Computed values

* 2H-silicon carbide, initial structure: wurtzite: DFT-LDA structural energy difference relative to the P3m1 form 4.92 meV per atom